Calculated properties

GGA-PBE gives MoFe2Al in I4/mmm (-3% biaxial strain in the (001) plane) a perpendicular strain ε⊥ along the (001) normal of 3.049 %.
revTPSS predicts that hexagonal ordered Ta0.5Nb0.5N in #174 has a density of states within about 0.4 eV of the Fermi energy of 0.128 states/eV per atom.